First-principles data

Q: What does PBEsol give for ordered Y2Si0.5Ge0.5S(100) surface (I-4m2, #119) (film thickness 14.1 Å)?
A: The work function is 3.8 eV.

Q: What does PBEsol give for Sn3Au3Ca(010) surface (P21/m, #11) (film thickness 4.7 Å) (remark: doubtful)?
A: The work function is 3.3 eV.

Q: What does HSE06 give for the (110) surface of HfTa5Mo4 (P4/mmm) (6.8 Å film)?
A: The work function is 4.7 eV.

Task: estimate the r2SCAN result for a (110) slab of Al2FeMn (thickness ~8 Å, Ti replacing the outermost Al atoms) (remark: doubtful).
Answer: work function 4.5 eV

Q: What does r2SCAN give for Cd2Th(10-11) surface (P6/mmm, #191) (film thickness 15.9 Å)?
A: The work function is 3.7 eV.

Q: What does PBEsol give for the (110) surface of RhPt2Ni2Al5 (P4/mmm) (8.3 Å film)?
A: The work function is 4.8 eV.

Task: estimate the r2SCAN result for Ti2CaN3(010) surface (Immm, #71) (film thickness 10.3 Å).
Answer: work function 2.8 eV

Q: What does vdW-DF-cx give for the (100) surface of ZrTaC2 (P4/nmm) (4.8 Å film)?
A: The work function is 3.4 eV.

Task: estimate the HSE12 result for Al4ScY5(110) surface (P4/mmm, #123) (film thickness 5.0 Å).
Answer: work function 3.0 eV

Q: What does HSE06 give for a (110) film of ScNi (about 9 Å thick, with Cu for the outermost Ni)?
A: The work function is 3.4 eV.

Task: estimate the PBEsol result for Ag2Pt(100) surface (P2/m, #10) (film thickness 13.9 Å).
Answer: work function 4.9 eV

Q: What does HSE06 give for the (11-20) surface of Sc2N (P63mc) (4.8 Å film)?
A: The work function is 3.0 eV.

Q: What does HSE06 give for Au2Ho(001) surface (I4/mmm, #139) (film thickness 4.5 Å)?
A: The work function is 4.3 eV.

Task: estimate the AM05 result for ordered Hf0.5Ti0.5Ge2(010) surface (Amm2, #38) (film thickness 3.7 Å) (remark: doubtful).
Answer: work function 4.2 eV

Q: What does r2SCAN give for CoHfSi(100) surface (I4/mmm, #139) (film thickness 7.4 Å)?
A: The work function is 4.2 eV.

Q: What does r2SCAN give for the (100) surface of FeCoNi3 (I4mm) (7.4 Å film)?
A: The work function is 4.2 eV.

Task: estimate the PBEsol result for Al3RhLa3Ge2(10-10) surface (P-62m, #189) (film thickness 6.2 Å).
Answer: work function 3.0 eV

Q: What does HISS give for PdRu5Zr6(001) surface (Immm, #71) (film thickness 20.7 Å)?
A: The work function is 4.2 eV.

Task: estimate the HSE06 result for Al3Ni2Pd(110) surface (P4/mmm, #123) (film thickness 8.2 Å) (remark: doubtful).
Answer: work function 4.8 eV

Task: estimate the optB88-vdW result for Zn3Pd(100) surface (I4/mmm, #139) (film thickness 9.2 Å).
Answer: work function 4.7 eV

Q: What does r2SCAN give for ordered Ba0.5Sr0.25Ca0.25(110) surface (P4mm, #99) (film thickness 13.5 Å)?
A: The work function is 2.5 eV.

Q: What does HSE06 give for In4AuRh(101) surface (P4/mmm, #123) (film thickness 14.8 Å)?
A: The work function is 4.1 eV.

Task: estimate the LDA result for the (010) surface of Ga5Ge (Cmmm) (6.0 Å film).
Answer: work function 4.6 eV

Task: estimate the r2SCAN result for Ag2Pt3(0001) surface (P-3m1, #164) (film thickness 11.8 Å).
Answer: work function 5.9 eV